Computed values

Formula & Space group & Functional & Remark & Result & measured \\
\hline
Sr$_{3}$Fe$_{2}$O$_{5}$F$_{2}$ & I4/mmm & DFT-r2SCAN & - & crystal density 5.09 g/cc; energy above the lowest-energy combination of other phases 18 meV/atom; atomisation energy per atom 5.39 eV atom⁻¹ & - \\
Mn3Co2Ge5 & P3m1 & DFT-r2SCAN & the magnetic order is undecided & largest local moment 3.66 μB; saturation magnetic polarisation J$_{s}$ 0.84 T; magnitude of the spin polarization at the Fermi level 18 %; E(lowest non-FM order) − E(FM) 1 meV per magnetic atom & - \\
Ba$_{5}$Ir$_{2}$O$_{10}$ & C222$_{1}$ & DFT-HSE06 & - & computed smallest direct gap 1.33 eV & - \\
MnFe$_{3}$PtB$_{4}$ & P4$_{2}$mc & DFT-r2SCAN & - & largest local moment 2.89 μB; saturation magnetic polarisation J$_{s}$ 0.00 T; magnitude of the spin polarization at the Fermi level 0.00 %; E(lowest non-FM order) − E(FM) -31 meV per magnetic atom & - \\
NaYAu$_{2}$As$_{2}$(0 3 1) & Pnnm & r²SCAN+rVV10 & - & surface energy σ 0.82 J m-2 & - \\
SiOS & I2$_{1}$2$_{1}$2$_{1}$ & diffusion Monte Carlo on cohesion (with LDA's fixed nodes, against r²SCAN+rVV10) & - & ΔE$_{coh}$ (DMC − DFT) -0.12 eV atom⁻¹ & - \\
Cu$_{2}$Co$_{3}$O$_{5}$ & Pc & r²SCAN+U & - & largest local moment 2.32 μB; saturation magnetic polarisation J$_{s}$ 0.00 T; E(lowest non-FM order) − E(FM) -106 meV per magnetic atom & - \\
tungsten & Pm$\bar{3}$n & DFT-r2SCAN & - & computed energy gap 0.00 eV & band gap = 0 eV (β, a metal, no gap) \\